Simulation summary

According to r2SCAN meta-GGA, FePtAu4 in C2/m (remark: doubtful: the cell and its end members may not have kept one structure) has a FePt5–FeAu5 mixing energy (C2/m endmembers as reference) of 25.01 meV/atom.